formula	space group	case	method	photoluminescence (PL) emission energy of divalent manganese from r2SCAN with a Hubbard U correction [eV]
LiMg6Zn3Be3ScS14	Pm	ion: Mn2+	r²SCAN+U, scaled to measurement	1.91